Calculated properties

When a (001) slab of ZrAl3 (I4/mmm) (outer planes as cut: Al/Zr/Al2/Zr at depths of 0.0/0.1/2.2/4.2 Å, axes: 4.0 × 4.0 × 17.3 Å) is calculated with r2SCAN+rVV10//rev-vdW-DF2 (remark: not checked against measurements), the vacuum work function is 4.22 eV. In experiments on ZrAl3 (phase not stated), the work function is 3.31 eV (1400 K, approximate).
We ran PBEsol on the Cd solute atom at the (111) surface of Ni (Fm-3m) (surface: vicinal (332) (unreconstructed), step: B (close-packed, triangular microfacet), terrace width: 11.3 Å, coverage: 1 Cd/7.3 Å of step, configuration: step-attached adatom) and found that its μ(Cd) is 0.0 μB.
When interstitial Zn (Zn_i) in α-GaN (defect charge +2, concentration 1e20 cm⁻³, carrier-phonon scattering not included) is calculated with r2SCAN + T-matrix and Boltzmann transport (remark: this method missed its lab check on dopants that give free carriers; the defect's scattering is probably a little low), the mean phonon relaxation rate due to defect scattering at 1 THz is 0.12 ns⁻¹, the mean phonon relaxation rate due to defect scattering at 1.5 THz is 0.76 ns⁻¹, the mean phonon relaxation rate due to defect scattering at 2 THz is 3.4 ns⁻¹, the mean phonon relaxation rate due to defect scattering at 3 THz is 95 ns⁻¹, the mean phonon relaxation rate due to defect scattering at 4 THz is 110 ns⁻¹ and the mean phonon relaxation rate due to defect scattering at 6 THz is 110 ns⁻¹.
We ran HSE06 on r2SCAN+rVV10 geometries on a free-standing (010) film of 6 cation layers cut from monoclinic (P21/c) HfO2 (with 2 NH3 taken up on each face per 26 Å² cell) (remark: not checked against measurements; sensitive to the arrangement of H; the k-mesh can miss a band edge) and found that its average ionization potential of the two surfaces is 5.25 eV, its electron affinity E_vac − E_C (avg. of both sides) is 0.67 eV and its calculated E_g (counting any surface states) is 4.58 eV.
When a (110) slab of TiSi2 (Fddd) (outer planes as cut: Ti2/Si2/Si2/Ti2 at depths of 0.0/0.7/1.4/2.1 Å, axes: 4.8 × 8.3 × 8.5 Å) is calculated with RPBE//rev-vdW-DF2 (remark: not checked against measurements), the surface energy per unit area (at mid-range chemical potentials) is 2.37 J/m^2.
We ran HSE06 ΔSCF on a Si atom (bonded to 3 O at 1.62 to 1.64 Å and 1 Si at 2.54 Å; 1.4 Å from the defect's centre; 2.2 Å into the amorphous SiO2 from the interface) at an O vacancy (charge 0; 0.9 Å into the amorphous SiO2 from the interface) in a stack of SiO2/Si0.75Ge0.25(110) strained to Si (remark: atoms' shifts narrowly missed their lab check; one small model of the interface; the frozen core made Si's shifts 12% too large in test molecules) and found that its ΔE_B(Si 2p) relative to the same atom in the defect-free system is -0.78 eV.
When SiI4(ads) → SiI3(ads) + I(ads) on TiSi(210) (Si termination, b < c < a setting) is calculated with rev-vdW-DF2 (remark: this method missed its lab check; an adsorbate has partly split; it probably has a faster way to split), the activation energy (E_a) relative to the adsorbed reactant state is 0.08 eV.
We ran HSE06 on V_O with added H near the a-SiO2/a-InGaZnO4 interface (model 2) (depth in a-InGaZnO4 = 2.3 Å, relative to interface 1) (remark: one site in one model; one charge is only metastable; the glass itself may hold the carrier; the passivant doesn't stay bonded at the defect; a nearby site is lower; a lower state of another sort isn't counted; includes a wider rearrangement of the stack; an unsure charge correction; this method missed its lab check) and found that its (+3/+1) charge transition level above the a-InGaZnO4 VBM is 3.34 eV.
We ran a collision-limit estimate on PBE0-D3(BJ) on the gas-phase reaction In(tBu)3 → In(tBu)2 + tBu (remark: not checked against measurements) and found that its log₁₀ of the upper-bound high-pressure-limit rate coefficient in s⁻¹ at 200 °C is 0.5, its log₁₀ of the upper-bound high-pressure-limit rate coefficient in s⁻¹ at 300 °C is 4.1 and its log₁₀ of the upper-bound high-pressure-limit rate coefficient in s⁻¹ at 400 °C is 6.6.
We ran transition-state theory on HSE06-D3(BJ)//r2SCAN+rVV10 on the reaction O-H* + Ru(tmm)(CO)3 → O-Ru(CO)3(tmm·H)* (Ru(tmm)(CO)3 = tricarbonyl(trimethylenemethane)ruthenium) at a full inhibitor layer of acetylacetone (enol) (bound by Hacac + OH* → C5H7O2* + H2O; 3.0 per nm²) on hydroxylated monoclinic ZrO2(-111), with 4.5 bridging OH per nm² (1.33 nm² cell, gas at 10 Pa) (remark: not checked against measurements; from a constrained structure, not a true saddle; with estimated vibrations) and found that its Arrhenius activation energy of the reaction from the adsorbed state at 250 °C is 3.61 eV, its log10(k/s⁻¹) from the adsorbed state at 250 °C is -21.6 and its log10 of the reaction probability per impingement at T = 250 °C is -35.4.
When the etch step (*O)3GeF + HF(g) + H2O(g) → (*O)2GeF2 + *OH + H2O(g) (HF breaking the Ge-O back bond, with H2O as the proton's relay; Ge in place of the reacting Si atom) on SiO2(101) surface in the α-cristobalite phase with a silanol number of 4.9 OH/nm² (single silanols) (1.63 nm² slab model) is calculated with r2SCAN+rVV10, the calculated E_g of the thin slab before reaction, surface states included is 6.29 eV.
When the band of the skeletal bend at Mo bonded to Cl, two O and Si (mixed with the Mo-Cl stretch of Cl bonded to Mo; one mode per cell) at the reacting site after the step Si-H* + MoO2Cl2 → Si-MoO2Cl* + HCl on hydrogen-covered (100) face of Si0.5Ge0.5 (2×1 phase, one H bound to each dimer atom) (A_cell = 1.2 nm²) is calculated with r2SCAN+rVV10 (remark: one random arrangement of the alloy; the product may have lower forms), the portion of the band attributable to the stated motion is 65 %.